First-principles data

With ωB97M-V//ωB97X-D3(BJ), we obtain for gaseous PtH2⁻ (anion of: platinum dihydride) a multiplicity of the most stable spin state of 2.
With r²SCAN+rVV10 on rescaled rev-vdW-DF2 geometries, we obtain for S in place of one Al atom 4.7 Å below the Al(111) surface (remark: the same calculation in rev-vdW-DF2 missed its lab check on pure metals) a S-for-Al substitutional energy with μ(S) = E(H2S, gas) − E(H2, gas) and μ(Al) = E(solid Al) per atom of 0.72 eV.
With r²SCAN-D4//ωB97X-D3(BJ), we obtain for the gas-phase dissociation GeCl3(NC4H8) → GeCl3 + NC4H8 (ligand: pyrrolidino) (remark: not checked against measurements) a bond dissociation energy (BDE) at 0 K of 2.72 eV.
With r²SCAN+rVV10, we obtain for the reaction In* + 2 Zn(CH3)2(g) → [2 Zn in In's place, with 1 CH3 adsorbed]* + In(CH3)3(g) at a top In atom (originally bonded to 5 O) on clean In2O3(111) slab with the bixbyite structure (1.78 nm² slab cell) (remark: not checked against measurements; a state may be metastable) an energy of reaction for the conversion of -0.44 eV.
With DFT-r2SCAN, we obtain for interstitial Cl in amorphous In-Ga-Zn oxide (In:Ga:Zn = 5:1:6) (at a site where it rests at charge -1 as a chloride ion, with Cl bonded to Zn at 2.32 Å, Zn at 2.38 Å, In at 2.97 Å, Fermi level at the conduction band minimum, against ½Cl2) (remark: a learned potential made the glass; not checked against measurements; one site in one model) a formation energy of the defect in the -1 charge state of -0.80 eV.
Calculations on the point defect Ru_Sn in cassiterite (SnO2) (lowest-energy configuration for each charge state) with DFT-HSE06 (remark: the supercell may bias an open shell's anisotropy; not checked against measurements) yield a strain derivative of the formation energy in charge state 0 under tensile biaxial strain in the (001) plane of 88 meV/% and a formation energy change per unit tensile strain under [100] uniaxial stress, defect charge 0 of 18 meV/%.
Calculations on gaseous (SiMeCl2)2 (name: 1,1,2,2-tetrachloro-1,2-dimethyldisilane) with r²SCAN-D4//ωB97X-D3(BJ) (remark: this method's mean absolute error is over its lab check's limit) yield a vertical IP of 9.31 eV and an EA_ad of 0.73 eV.
With r²SCAN+rVV10, we obtain for a neutral C atom on N's site in pristine (11-20) facet of AlN (A_cell = 1.07 nm²) (remark: this method missed its lab check) a segregation energy from the fifth atomic layer to the top atomic layer (negative if favourable) of -1.04 eV, a segregation energy from the fifth atomic layer to the second atomic layer (negative if favourable) of -0.23 eV, a segregation energy from the fifth atomic layer to the third atomic layer (negative if favourable) of -0.16 eV and a segregation energy from the fifth atomic layer to the fourth atomic layer (negative if favourable) of -0.02 eV.
With rev-vdW-DF2, we obtain for CH3NCH adsorbed on Co(0001) a shortest C-Co distance (adsorbate C, surface Co) of 1.88 angstrom, a shortest N-Co distance (adsorbate N, surface Co) of 1.95 angstrom, a d(C–H) in the adsorbate of 1.10 angstrom and a largest C-N bond length inside the adsorbate of 1.47 angstrom.
With r²SCAN+rVV10, we obtain for isopropoxodimethylaluminium adsorbed on amorphous SiO2 surface with an OH density of 4.1 nm⁻² (in-plane cell area 1.45 nm²) (remark: one patch of a glass that a learned potential made; the reference surface relaxed to a lower form; the slab has a lower form) a d_min(Al_molecule–O_surface) of 1.99 angstrom, a d_min(O_molecule–H_surface) of 1.37 angstrom, a maximum Al-O bond elongation upon adsorption of 5 % and a net Bader charge on the adsorbed molecule of 0.12 e.
Calculations on the ligand transfer O* + NbF5 → O-NbF4* + F*, which hands F to a top Mg atom (originally bonded to 5 O) on bare MgO(100) (1.41 nm² cell) with ωB97M-V//r²SCAN+rVV10 (remark: not checked against measurements) yield an adsorption energy before reaction (negative if bound) of -3.15 eV and an energy change from the separated reactants to the product of -0.46 eV.
With r²SCAN+rVV10, we obtain for an unsupported 6-cation-layer (101) slab cleaved from ferroelectric o-HfO2 (Pca21) (polar axis [001], adsorbed species: OH⁻ (positive face) and H⁺ (negative face), 1 each per 36 Å²) (remark: not checked against measurements) an average bond distance in metal layer 1 counting from the positively polarised surface of 2.071 angstrom, an average bond distance in metal layer 2 counting from the positively polarised surface of 2.158 angstrom, an average bond distance in metal layer 3 counting from the positively polarised surface of 2.140 angstrom, an average bond distance in metal layer 4 counting from the positively polarised surface of 2.133 angstrom, an average bond distance in metal layer 5 counting from the positively polarised surface of 2.123 angstrom and an average bond distance in metal layer 6 counting from the positively polarised surface of 2.066 angstrom.
With rev-vdW-DF2, we obtain for Zn_Ru in Ru(10-10) (site depth 4.6 Å) (remark: this method missed its lab check on pure metals) an E_sub (Zn replacing Ru, solid Zn and Ru as references) of 0.51 eV.
With HSE06 on r²SCAN+rVV10 geometries, we obtain for tetragonal (P42/nmc) Hf0.5Zr0.5O2 doped with 6.25 at.% Ge (cation basis) (coherent with the (001) plane of the polar phase at +2% biaxial strain, in its own most stable orientation, one SQS supercell (Hf15Zr15Ge2O64)) (remark: not checked against measurements; the tetragonal cell is distorted, and is tetragonal only on average) a computed energy band gap (counting any defect levels) of 5.84 eV.
With r²SCAN+rVV10, we obtain for non-polar orthorhombic (Pbcn) HfO2 with Sn on 25% of the cation sites (stress-free, one quasi-random Hf24Sn8O64 cell) a cell volume divided by the number of cation sites of 36.18 Å³.
With rev-vdW-DF2, we obtain for Ir(CH2CHCH2)3(a) → Ir(CH2CHCH2)2(CH2CCH2)(a) + H(a) on the Ir(211) facet a stretched C-H bond length in the TS geometry (bond breaking) of 1.54 angstrom, a transition-state imaginary-mode wavenumber with immobile slab atoms, sign dropped of 747 cm^-1, a net QTAIM charge on the adsorbate in the transition state of -0.38 e and a ZPE correction to E_a,fwd of -0.20 eV.
Calculations on the reaction O-H* + Ru(tmm)(CO)3 → O-Ru(CO)3(tmm·H)* (Ru(tmm)(CO)3 = tricarbonyl(trimethylenemethane)ruthenium) at a full inhibitor layer of (dimethylamino)trimethylsilane (bound by SiMe3(NMe2) + H* → SiC3H9* + C2H7N; 3.0 per nm²), less one molecule per cell, on hydroxylated monoclinic ZrO2(-111), with 4.5 bridging OH per nm² (1.33 nm² cell) with optB88-vdW//r²SCAN+rVV10 (remark: not checked against measurements) yield a TS energy relative to separated reactants of 0.33 eV, an energy barrier with respect to the adsorbed state of 1.31 eV, an inhibitor-induced shift in transition-state energy (inhibited minus uninhibited surface, each at its best site) of 0.20 eV and a reaction energy before product desorption, relative to the separated reactants of -0.17 eV.
Calculations on O on N's site in Si2CN4 [Aea2] (on the 8b site with 1 C neighbours at a mean 1.21 Å) with r²SCAN with HSE06 band edges (remark: this method missed its lab check on levels) yield a 0–0 transition energy for electron capture starting from charge state +1 of 3.08 eV, a relaxation energy for electron capture in charge state +1 of 2.62 eV, a mean phonon energy ħω for electron capture at q = +1 of 45 meV, a lower bound on the HR factor for electron capture at charge +1 of 58.2 and a classical energy barrier to non-radiative electron capture by the defect in charge state +1 of 0.02 eV.
With r²SCAN+rVV10, we obtain for (001)-oriented polar orthorhombic ZrO2 (space group Pca2_1) between short-circuited oxygen-terminated RuO2(100) electrodes (8 cation planes thick, rutile RuO2 strained to fit the film, abrupt single-domain model, polarization counted from cubic fluorite, polarity named as it started, at the interface that the polarization points away from) (remark: not checked against measurements; the film's middle turned into the tetragonal phase; an electrode reconstructed; the film reconstructed here) a distance along the interface normal from the film's last cations to the 1st electrode layer of 1.68 angstrom, a buckling of the first electrode layer of 0.37 angstrom, an electrode Bader charge (half nearest the interface) of -1.24 e/nm², a Bader atomic charge averaged over the film's outermost O atoms of -1.13 e and a z(outermost O) − z(outermost cations) in the film (z pointing outward) of 1.12 angstrom.
With PBE0-D3(BJ)//ωB97X-D3(BJ), we obtain for the reaction SiCl3(NH2)(g) + e⁻ → SiCl3⁺(g) + NH2⁻(g) + e⁻ (remark: not checked against measurements) a thermochemical threshold at 0 K of 11.89 eV.
With DD-RSH-CAM, we obtain for the point defect As_Al in yttrium aluminum garnet (Al5Y3O12) (at the 16a Wyckoff position with 6 O nearest neighbours, average distance 1.92 Å) (remark: the host's gap may be too wide) an E(2+/0) - E_VBM of 5.07 eV and an E_CBM - E(2+/0) of 3.02 eV.
Calculations on the reaction Si-O + NH3 → Si-NH2 + H-O of one molecule with one Si-O bond in fluorosilicate glass (SiOF) with 7% F (modelled as Si36F8O68) (at one 1.61 Å bond picked for a low transition state, with the attacked Si bonded to 1 F and 3 O, and the leaving O to 2 Si at an angle of 135° to the bond) with r²SCAN+rVV10 (remark: the glass is a bond-switching model) yield a zero-point energy (ZPE) contribution to the transition state energy, referenced to the isolated molecule and the empty glass of 0.05 eV and a ΔZPE of reaction (vs. free molecule + bare glass) of 0.07 eV.
Calculations on Co on B's site in zinc-blende BP [F-43m] (charge +1, 1 unpaired electron, no free-carrier scattering, 1e20 defects/cm³) with PBEsol (partly with r²SCAN force constants) + T-matrix and Boltzmann transport (remark: the same calculation in r2SCAN missed its lab check on dopants that give free carriers; leaves out scattering by the defect's spin or reorientation; rough, as its spin state depends on the k-points) yield a relative decrease in lattice thermal conductivity κ_L at 300 K of 80 % and a 300 K thermal resistivity rise due to defects of 8.1 m K/kW.
With r²SCAN+rVV10, we obtain for the reaction Si-CH3 + H2 → Si-H + CH4 of one molecule with one Si-CH3 bond in amorphous hydrogenated silicon carbonitride (a-SiCN:H) containing 39 at.% hydrogen (Si36N22C28H54 model) (attack at the Si of one SiN2C2 unit, 1.87 Å bond taken as typical, leaving C attached to 3 H and 1 Si at 107°, 111° and 115° to this bond) (remark: the glass is a bond-switching model) a zero-point contribution to the precursor-state energy (referenced to the gas-phase molecule and pristine glass) of 0.07 eV and a ZPE correction to the reaction energy (relative to the free gas and the empty glass, by-product removed to the gas phase) of 0.17 eV.
With DFT-HSE06, we obtain for Cl interstitial in 2:1:2 (In:Ga:Zn) amorphous In-Ga-Zn oxide (vs. ½Cl2, Fermi level set to the CB edge, relaxed site structure for q = -1: twofold-coordinated chloride, r(Cl–Zn) = 2.33 Å and r(Cl–In) = 2.78 Å) (remark: a learned potential made the glass; not checked against measurements; one site in one model) a formation energy of the defect in the -1 charge state of -1.05 eV.
With r²SCAN + harmonic transition-state theory, we obtain for migration of the F interstitial in AlMo3 [Pm-3n, cubic] (at 1 bar F2, assuming a dilute solution and no compound formation) (remark: not checked against measurements) a log₁₀[Φ/(atoms m⁻¹ s⁻¹)] at 100 °C of -2.5, a log₁₀[Φ/(atoms m⁻¹ s⁻¹)] at 400 °C of 6.6 and a log₁₀[Φ/(atoms m⁻¹ s⁻¹)] at 800 °C of 10.9.
Calculations on the aqueous conversion of [In(HPO4)(H2O)5]⁺ (octahedral, singlet, ligand bound by 1 phosphoryl O, protonated at phosphoryl O) to [In(HPO4)(H2O)4]⁺ (octahedral, singlet, ligand bound by 2 phosphoryl O, protonated at phosphoryl O) (balanced by liquid water; ligand, in any protonation state: phosphate) with PBE0-D3(BJ)/SMD//B3LYP-D4 with no outer waters (remark: not checked against measurements) yield a Gibbs energy change under standard-state conditions at 25 °C of 16.8 kJ/mol.
With PBE0-D3(BJ)//ωB97X-D3(BJ), we obtain for the gas-phase reaction e + Mn(OH) → Mn⁺ + OH + 2e (remark: not checked against measurements) a thermochemical threshold at 0 K of 10.56 eV.
With transition-state theory on rev-vdW-DF2//r²SCAN+rVV10, we obtain for the reaction MoCl5 → MoCl4* + Cl* at a full inhibitor layer of (dimethylamino)trimethylsilane (bound by SiMe3(NMe2) → SiC5H14N* + ½ H2; 0.9 per nm²) on bare NiSi(010) surface, indexed in Pnma with b as the shortest axis (1.13 nm² periodic slab, gas held at 10 Pa) (remark: not checked against measurements; an unconfirmed saddle; the slab has a lower form; with estimated vibrations) a lg of the reactive collision probability at the surface at 400 °C of 0.0.
Calculations on the reaction N-H* + Hf(OtBu)4 → N-Hf(OtBu)3* + tBuOH (Hf(OtBu)4 = tetrakis(tert-butoxo)hafnium) at a full inhibitor layer of acetic acid (bound by AcOH + NH2* → C2H3O2* + NH3; 4.3 per nm²) on amorphous Si3N4 with 4.3×10¹⁴ cm⁻² NH2 and 4.3×10¹⁴ cm⁻² NH (in-plane cell area 1.16 nm²) with HSE06-D3(BJ)//r²SCAN+rVV10 (remark: not checked against measurements; crowded by its periodic images; from a constrained structure, not a true saddle; its edge-sharing tetrahedra may be unusually reactive; one patch of a glass that a learned potential made; the slab has a lower form) yield an energy barrier with respect to the adsorbed state of 2.82 eV.
With rev-vdW-DF2 with HSE06 band edges, we obtain for B on Ga's site in GaAl7N8 [Cm] (an ordered alloy, with the pure elements as reservoirs) (remark: not checked against measurements) a defect formation energy at mid-gap of 0.12 eV and a q minimizing the formation energy E_f(q) at E_F = E_g/2 above the VBM of 0.00 e.
With LC-ωPBE-D3(BJ)/SMD//B3LYP-D4 with no outer waters, we obtain for the aqueous equilibrium [Pb(H2O)6]²⁺ + C3H3N2⁻ ⇌ [Pb(C3H4N2)(OH)(H2O)2]⁺ + 3 H2O (ligand, in any protonation state: imidazole) (remark: the same calculation in ωB97M-V/SMD missed its lab check; the method's mean absolute error on like measurements is 8.8 log units) a base-10 logarithm of the binding constant K at 25 °C of 17.2.